We ran r2SCAN+U on EuAuSb (P6<sub>3</sub>/mmc) and found that its site-averaged Eu spin moment (incl. induced contributions) is 6.98 Bohr magnetons.
When ZrFe<sub>3</sub>Co<sub>3</sub>Ga<sub>6</sub> (P-1) is calculated with r2SCAN meta-GGA, the avg. Bader vol. (Zr) is 14.4 Å³, the avg. Bader vol. (Fe) is 12.1 Å³, the avg. Bader vol. (Co) is 12.7 Å³ and the avg. Bader vol. (Ga) is 14.7 Å³.
We ran r2SCAN meta-GGA on Sr<sub>2</sub>Cu<sub>4</sub>BiSb<sub>3</sub> (P-4m2) and found that its average volume per atom is 23.0 Å³ per atom.
When ZnGa<sub>2</sub>S<sub>4</sub> (P-42m) is calculated with r2SCAN meta-GGA, the electron effective mass for density of states calculations is 0.24 m_e, the N<sub>c</sub> at room temperature is 2.9e+18 cm⁻³, the E<sub>CB2</sub> − E<sub>CB1</sub> is 0.61 eV, the m<sub>h</sub> is 0.88 m_e, the m*<sub>DOS</sub>,h is 3.5 m_e and the effective density of states at the valence band edge at room temperature is 1.7e+20 cm⁻³.
We ran r2SCAN meta-GGA on LaPdPtGa (P-3m1) and found that its unscreened free-carrier plasma energy ħω_p is 4.74 eV, its minimum principal-axis bare plasma energy ħω_p,min is 3.66 eV, its lowest volume plasmon energy E<sub>p</sub> is 12.28 eV, its localized surface plasmon resonance quality factor −ε<sub>1</sub>/ε<sub>2</sub> at 633 nm is 0.16, its solar absorptance α<sub>s</sub> (opaque) is 40 % and its daylight transmittance of a 10 nm film is 41 %.
We ran r2SCAN meta-GGA on Ti3Mo (Fm-3m) and found that its average volume per atom is 16.5 Å³ per atom.
We ran r2SCAN+U+rVV10 on Cu<sub>5</sub>PuBr<sub>12</sub> (C2/m) and found that its calculated energy gap for the semiconducting spin direction is 0.29 eV.
When Mg6RhPd5 (Cmmm) is calculated with r2SCAN meta-GGA, the incompressibility is 108 GPa.
When Sr<sub>21</sub>In<sub>8</sub>Pb<sub>7</sub> (Fm-3m) is calculated with r2SCAN meta-GGA, the net spin moment is 0.03 μ_B/atom.
We ran r2SCAN meta-GGA on NiRh<sub>3</sub> (P4/mmm) and found that its (ρλ)_max (worst transport axis) is 9.39 ×10⁻¹⁶ Ω m².
When TmMg<sub>2</sub> Laves phase is calculated with r2SCAN meta-GGA, the PDOS(E<sub>F</sub>) of thulium 5d orbitals per eV per atom of Tm is 1.56.
When YbSi<sub>2</sub>O<sub>2</sub>N<sub>2</sub> (P1) is calculated with r2SCAN meta-GGA, the avg. Bader vol. (Yb) is 16.0 Å³, the avg. Bader vol. (Si) is 3.0 Å³, the avg. Bader vol. (O) is 15.7 Å³ and the avg. Bader vol. (N) is 15.7 Å³.
When SrCu<sub>4</sub>Ga<sub>2</sub> (I4/mcm) is calculated with r2SCAN meta-GGA, the daylight transmittance of a 10 nm film is 45 %, the hyperbolic window width is 0.00 eV and the average interband dielectric loss factor ε″ over the 800–2500 nm band is 27.
When ScCr<sub>2</sub>Al<sub>4</sub> (I4/mmm) is calculated with r2SCAN meta-GGA, the Fermi-level density of states is 0.41 per eV per atom.
We ran r2SCAN meta-GGA on GdCoAl<sub>5</sub> (P4/mmm) and found that its ΔE<sub>f</sub> is -0.44 eV/atom.
We ran r2SCAN shifted to the HSE06 gap on Ba<sub>6</sub>Gd<sub>2</sub>W<sub>3</sub>O<sub>18</sub> (R-3m) and found that its n(E ⊥ c) at 589 nm is 2.15 and its index of refraction for c-polarized light (589 nm) is 2.11.
When C<sub>14</sub>H<sub>12</sub>CuN<sub>8</sub>S<sub>2</sub> (C2/c) is calculated with r2SCAN+rVV10, the average volume per atom is 10.6 Å³ per atom.
When Ni5CoBr12 (C2/m) is calculated with r2SCAN+U+rVV10, the effective hole mass in the layer plane is 1.6 m_e, the m*<sub>DOS</sub>,h is 3.7 m_e, the effective density of states at the valence band edge at room temperature is 1.8e+20 cm⁻³, the separation of the two highest valence bands in the VBM spin channel is 0.00 eV and the absolute VBM↑–VBM↓ separation is 0.05 eV.
When ordered Ca<sub>2</sub>Ge<sub>0.5</sub>Si<sub>0.5</sub> (R-3m) is calculated with r2SCAN meta-GGA, the mean atoms-in-molecules (AIM) charge on Ca is 1.34 e, the mean atoms-in-molecules (AIM) charge on Ge is -2.67 e and the mean atoms-in-molecules (AIM) charge on Si is -2.69 e.
We ran r2SCAN+U+rVV10 on SrMnCl<sub>5</sub> (C2/c) and found that its ΔE<sub>f</sub> is -1.89 eV/atom.
We ran r2SCAN+rVV10 on Ba5Se4S (Immm) and found that its pressure coefficient of the band gap dE_g/dP is -39.0 meV/GPa, its calculated dE_g/d ln V is 1.63 eV, its calculated dE_g^dir/d ln V is 1.64 eV and its bulk modulus −V(∂P/∂V) is 41.7 GPa.
When LiVF4 (P2/c) is calculated with r2SCAN+U shifted to the HSE06 gap, the long-wavelength refractive index is 1.53, the electronic dielectric constant is 2.34, the 589 nm refractive index is 1.54, the zero-frequency electronic birefringence Δn(0) is 0.091, the birefringence at a wavelength of 589 nm is 0.098 and the V-number is 55.
When Sc6InBi (P4/mmm) is calculated with r2SCAN meta-GGA, the total spin mag. moment incl. SO coupling is 5.40 μB per formula unit.
We ran r2SCAN meta-GGA on La<sub>2</sub>Y<sub>7</sub> (P-31m) and found that its shear modulus is 21.1 GPa, its Young's modulus E is 52.3 GPa, its Poisson's ratio σ is 0.24, its calculated density is 4.80 g cm⁻³, its bulk modulus −V(∂P/∂V) is 33.9 GPa and its A<sub>U</sub> is 1.6.